Crystal	System	Method	Remark	log10 of the net turnover frequency in s⁻¹ at 150 °C, neglecting competing reactions	log10 of the net turnover frequency in s⁻¹ at 250 °C, neglecting competing reactions	log10 of the net turnover frequency in s⁻¹ at 350 °C, neglecting competing reactions
methylated amorphous SiO₂ as a model for SiOCH, with 2.8 Si–CH₃ nm⁻² and 1.4 OH nm⁻²	reaction Ru(tmm)(CO)3 → Ru(tmm)(CO)2* + CO (Ru(tmm)(CO)3 = tricarbonyl(trimethylenemethane)ruthenium) at a full inhibitor layer of benzoic acid (bound by PhCOOH + OH* → C7H5O2* + H2O; 0.7 per nm²), lateral cell area 1.45 nm², under 10 Pa of gas	transition-state theory on optB88-vdW//r2SCAN+rVV10	not checked against measurements; one patch of a glass that a learned potential made; the slab may have a lower form; with estimated vibrations	-11.0	-9.0	-7.7